- rhombohedral Cs2Pb(SO4)2 (R-3m): DFT-r2SCAN 5p-projected electron count per Cs site in the occupied bands 5.9, mean energy of the filled cesium 5p states measured from the valence band edge -6.15 eV, 6s-projected electron count per Pb site in the occupied bands 1.9, mean energy of the filled lead 6s states measured from the valence band edge -5.27 eV, 6p-projected electron count per Pb site in the occupied bands 0.8, mean energy of the filled lead 6p states measured from the valence band edge -3.89 eV
- monoclinic Ba-Mg-Ga compound Ba2Mg2Ga (C2/c): DFT-r2SCAN V/N 34 Å³/atom
- monoclinic manganese iron boride (Mn3FeB4) (Pm): DFT-r2SCAN K_0 233 GPa
- monoclinic AgAtCl2 (C2/m): DFT-HSE06 computed minimum direct energy gap 1.42 eV, computed band gap including spin-orbit coupling 1.32 eV, computed spin-orbit-corrected direct band-gap energy 1.41 eV
- rhombohedral Sr-Pd-Sn compound SrPd2Sn (R-3m): DFT-r2SCAN computed energy band gap 0.0 eV
- tetragonal barium copper silver germanide (BaCuAgGe2) (I-4m2): DFT-r2SCAN imaginary part of the interband dielectric function at 0.5 eV 16, imaginary part of the interband dielectric function at 0.75 eV 11, imaginary part of the interband dielectric function at 1 eV 11, imaginary part of the interband dielectric function at 1.25 eV 8.6, imaginary part of the interband dielectric function at 1.5 eV 7.3, imaginary part of the interband dielectric function at 2 eV 14
- tetragonal Ti-Ta-Pd compound TiTaPd (P4/nmm): DFT-r2SCAN Fermi-level density of states g(E_F) in the presence of SOC 0.73 per eV per atom
- TiNbSn2Sb2 (P4mm): DFT-r2SCAN imaginary part of the interband dielectric function at 0.5 eV 36, imaginary part of the interband dielectric function at 0.75 eV 20, imaginary part of the interband dielectric function at 1 eV 18, imaginary part of the interband dielectric function at 1.25 eV 14, imaginary part of the interband dielectric function at 1.5 eV 17, imaginary part of the interband dielectric function at 2 eV 23
- KCo(SO4)2 (C2/m): r2SCAN+U electron mass parallel to the a-axis 3.0 m0, electron effective mass along [010] 6.0 m0
- monoclinic C7H6O4S (P2_1/c): r2SCAN with spin–orbit coupling valence-band spin splitting 0.00 meV, linear spin-splitting coefficient for holes 0.00 eV Å, spin-orbit-induced spin splitting in the conduction band 0.00 meV, spin-splitting parameter α of the conduction band 0.00 eV Å
- SrSnF4 (P4/mmm): r2SCAN shifted to the HSE06 gap n_⊥c (λ = 589 nm) 1.74, index of refraction along c at a wavelength of 589 nm 1.72
- orthorhombic calcium copper silver nitride (Ca4CuAgN2) (Amm2): DFT-r2SCAN orbital-resolved DOS at E_F for Ca 3d (eV⁻¹ per Ca atom) 0.069, orbital-resolved DOS at E_F for Cu 3d (eV⁻¹ per Cu atom) 0.017, orbital-resolved DOS at E_F for Ag 4d (eV⁻¹ per Ag atom) 0.010, orbital-resolved DOS at E_F for N 2p (eV⁻¹ per N atom) 0.064
- WRuAl (Cmcm): DFT-r2SCAN orbital-resolved DOS at E_F for W 5d (eV⁻¹ per W atom) 0.42, orbital-resolved DOS at E_F for Ru 4d (eV⁻¹ per Ru atom) 0.41, orbital-resolved DOS at E_F for Al 3p (eV⁻¹ per Al atom) 0.13
- monoclinic Fe-Ir compound FeIr3 (C2/m): DFT-r2SCAN resistivity–mean free path product along the worst axis 18.9 ×10⁻¹⁶ Ω m²
- monoclinic rubidium zirconium telluride (Rb4Zr3Te16) (C2/c): DFT-HSE06 computed minimum direct energy gap 1.53 eV, computed band gap including spin-orbit coupling 1.45 eV, computed spin-orbit-corrected direct band-gap energy 1.45 eV
- triclinic Ge12Si17P3 (P1): DFT-r2SCAN formation enthalpy 0.0 eV/atom
- triclinic Ni3Mn2W(PO4)6 (P1): r2SCAN+U mean Ni Bader volume 8.5 Å³, mean Mn Bader volume 10.6 Å³, mean W Bader volume 8.5 Å³, mean P Bader volume 2.9 Å³, mean O Bader volume 15.1 Å³
- Mo2RhPt (Pmm2): DFT-r2SCAN real part of the dielectric function at 633 nm 11, ε_2 at 633 nm 34
- cubic protactinium ruthenium phosphide (Pa2Ru6P) (Fm-3m): DFT-r2SCAN real part of the dielectric function at 633 nm 6.3, ε_2 at 633 nm 23
- Co4NiPt5 (P4/mmm): DFT-r2SCAN single-crystal elastic constant C11 448 GPa, single-crystal elastic constant C12 88.9 GPa, single-crystal elastic constant C13 165 GPa, single-crystal elastic constant C33 316 GPa, single-crystal elastic constant C44 122 GPa, single-crystal elastic constant C66 40.7 GPa
- orthorhombic tantalum tin antimonide (TaSnSb) (Fddd): DFT-r2SCAN mean Ta Bader volume 16.8 Å³, mean Sn Bader volume 23.8 Å³, mean Sb Bader volume 25.6 Å³
- monoclinic rhodium gold germanide (Rh3AuGe4) (Pm): DFT-r2SCAN orbital-resolved DOS at E_F for Rh 4d (eV⁻¹ per Rh atom) 0.24, orbital-resolved DOS at E_F for Au 5d (eV⁻¹ per Au atom) 0.058, orbital-resolved DOS at E_F for Ge 4s (eV⁻¹ per Ge atom) 0.027, orbital-resolved DOS at E_F for Ge 4p (eV⁻¹ per Ge atom) 0.15
- orthorhombic Ta-Ru-Rh compound Ta5Ru6Rh (Immm): DFT-r2SCAN intensity reflection coefficient at 450 nm 59 %, intensity reflection coefficient at 550 nm 57 %, intensity reflection coefficient at 633 nm 56 %, intensity reflection coefficient at 650 nm 55 %
- monoclinic Ag2InGaTe2Se2 (C2): r2SCAN+rVV10 linear pressure coefficient of E_g 44.2 meV/GPa, computed band gap volume deformation potential -2.22 eV, computed dE_g^dir/d ln V -2.22 eV, inverse volume compressibility 50.3 GPa
- TiPd5 (Cmmm): DFT-r2SCAN (remark: metallic, and in good metals electrons carry most of the heat) bulk modulus divided by modulus of rigidity 2.68, speed of longitudinal sound waves 5.11 km s⁻¹, shear sound velocity 2.55 km s⁻¹, mean sound velocity v_m 2.86 km s⁻¹, Debye temperature 347 K, minimum lattice thermal conductivity κ_min 0.94 W/mK
- CaNi2Ga2B (P4/mmm): DFT-r2SCAN principal component of the electric field gradient at the calcium site -1.37 ×10²¹ V/m², EFG asymmetry parameter η at the Ca site 0.00, magnitude of the Ca quadrupole coupling constant 1.35 MHz, highest Ca NQR frequency 0.289 MHz, principal component of the electric field gradient at the nickel site -0.96 ×10²¹ V/m², EFG asymmetry parameter η at the Ni site 0.62
- orthorhombic thallium nickelate (Pnma): r2SCAN+U Ni-site μ_spin magnitude (incl. SOC) 1.20 μB, net μ_spin (SOC) 1.00 μB per formula unit
- tetragonal K2CaP4O12 (I-4): DFT-r2SCAN ab-plane hole mass 20 m0, c-axis hole mass m_h,c 10 m0
- cubic Ti-Mo-Co compound Ti2MoCo (Fm-3m): DFT-r2SCAN wavelength of the reflectance dip 650 nm, reflectance at the dip minimum 56 %
- monoclinic Ba2ZnGeO (P2_1/m): r2SCAN+rVV10 single-crystal elastic constant C11 87.1 GPa, single-crystal elastic constant C12 26.0 GPa, single-crystal elastic constant C13 34.6 GPa, single-crystal elastic constant C22 114 GPa, single-crystal elastic constant C23 24.5 GPa, single-crystal elastic constant C33 71.2 GPa
- Mg2Au2Zn (Immm): DFT-r2SCAN spectral extent of optical hyperbolicity 0.00 eV, avg. Im ε_inter for λ from 800 to 2500 nm 24
- monoclinic rubidium samarium erbium telluride (Rb3Sm2ErTe6) (C2/m): r2SCAN+rVV10 shifted to the HSE06 gap (remark: 4f levels left out) computed E_onset − E_g 0.87 eV, threshold energy for direct absorption of 10 per micrometer 2.88 eV, direct optical absorption coefficient α at λ = 589 nm 0.00 per μm, ideal PCE at 0.5 μm absorber thickness (direct transitions only) 4.8 %